Calculated properties

strontium bismuth copper sulfide (SrBi3CuS6) in Pmc21, 300 K by r²SCAN -> median mean free path of heat-carrying phonons 21 nm, median v_g of heat-carrying phonons 1.6 km/s, median relaxation time of heat-carrying phonons 12 ps
ZnSiP in Cm, 300 K by r²SCAN+rVV10 -> median mean free path of heat-carrying phonons 27 nm, median v_g of heat-carrying phonons 3.4 km/s, median relaxation time of heat-carrying phonons 7.2 ps
Ag2FeScO4 in P-3m1, at 300 K by r²SCAN+U -> median mean free path of heat-carrying phonons 48 nm, median v_g of heat-carrying phonons 3.8 km/s, median relaxation time of heat-carrying phonons 13 ps
LiSrGaN2 in C2/m, at 600 K by r²SCAN -> median mean free path of heat-carrying phonons 17 nm, median v_g of heat-carrying phonons 3.2 km/s, median relaxation time of heat-carrying phonons 4.5 ps
AgVAsO6 in C2/c, 600 K by r²SCAN -> median mean free path of heat-carrying phonons 14 nm, median v_g of heat-carrying phonons 2.8 km/s, median relaxation time of heat-carrying phonons 4.9 ps
BaAl2Sb2O7 in R32, 300 K by r²SCAN -> median mean free path of heat-carrying phonons 16 nm, median v_g of heat-carrying phonons 2.1 km/s, median relaxation time of heat-carrying phonons 7.5 ps
copper magnesium aluminum oxide (CuMg14AlO16) in Pmmm, 600 K by r²SCAN -> median mean free path of heat-carrying phonons 15 nm, median v_g of heat-carrying phonons 5.2 km/s, median relaxation time of heat-carrying phonons 3.2 ps
strontium scandium aluminum oxide (Sr2ScAlO5) in Ima2, 300 K by r²SCAN -> median mean free path of heat-carrying phonons 8.5 nm, median v_g of heat-carrying phonons 3.1 km/s, median relaxation time of heat-carrying phonons 3.1 ps
ordered GeSe0.5S0.5 in P21/m, 300 K by r²SCAN+rVV10 -> median mean free path of heat-carrying phonons 24 nm, median v_g of heat-carrying phonons 1.8 km/s, median relaxation time of heat-carrying phonons 13 ps
bismuth aluminum oxide (BiAlO3) in R-3, 300 K by r²SCAN+rVV10 -> median mean free path of heat-carrying phonons 91 nm, median v_g of heat-carrying phonons 2.7 km/s, median relaxation time of heat-carrying phonons 32 ps
Ba6SrZr(BO3)6 in R-3, 600 K by r²SCAN -> median mean free path of heat-carrying phonons 10 nm, median v_g of heat-carrying phonons 2.3 km/s, median relaxation time of heat-carrying phonons 3.9 ps
Na2Mg2P3O9N in P213, 600 K by r²SCAN -> median mean free path of heat-carrying phonons 11 nm, median v_g of heat-carrying phonons 3.6 km/s, median relaxation time of heat-carrying phonons 2.7 ps